DFT results

1. the reaction Ir(CO)4* → Ir(CO)3* + CO* on Ir(111): rev-vdW-DF2 dTS(Ir-O), breaking bond 2.77 Å, magnitude of the TS imaginary frequency with the slab atoms held fixed 109 cm⁻¹, net adsorbate charge at the transition state from Bader analysis -0.45 e, ZPE(TS) − ZPE(reactant state) -0.02 eV